First-principles data

1. TlNiCl3 (space group #221): r²SCAN+rVV10 shear modulus 29.7 GPa, E 75 GPa
2. Ba2HfGeO6 (space group #225): HSE06 hybrid DFT theoretical electronic band gap 5.83 eV
3. NiI2 (space group #164): r²SCAN+rVV10 mass density 5.91 g/cm³, ΔE vs. competing phases -179 meV per atom, cohesive energy per atom 2.94 eV per atom [measured: NiI2 (R-3m): cohesive energy = 2.48 eV per atom (heats of formation); NiI2 (hexagonal, R-3m): density = 5.83 g/cm³]
4. KAlSiS4 (space group #125): r2SCAN meta-GGA E_f -1.24 eV per atom
5. RbOsTaO6 (space group Imma): r²SCAN+rVV10 volume per atom 15.0 Å^3/atom
6. Eu3Mg (space group #71): r2SCAN meta-GGA volume per atom 37.3 Å^3/atom
7. LiV4OF7 (space group #99): a study of an altermagnet's splitting in HSE06 (with r²SCAN+U's k-mesh correction) (remark: from a coarse k-mesh) HSE06 mean altermagnetic band splitting 0.191 eV
8. Mn2FeCl6 (space group C2/m): r²SCAN+U+rVV10 E_f -1.50 eV per atom